DFT results

ZnPbS₂ (P3m1, no. 156); HSE06@PBE; computed band gap: 1.40 eV
GeSi₃O₈ (C2, no. 5), -1% (001) biaxial strain; HSE06@PBE; computed band gap: 6.61 eV